DFT results

compound, case, theory, remark, q_Bader(attacked W) [e], net atomic charge of the leaving O from Bader analysis [e], Bader charge of the fluorine from the molecule [e], Bader charge q(H) of the transferred atom [e]
amorphous WO3, "reaction W-O + HF → W-F + H-O of one molecule with one W-O bond, at one 1.76 Å bond picked for a low product, with the attacked W bonded to 5 O, and the leaving O to 2 W at an angle of 126° to the bond, in the product", r2SCAN+rVV10, "a learned potential made the glass; its cells are open ones, with large voids; the molecule falls apart with no barrier", 3.08, -1.32, -0.64, 0.64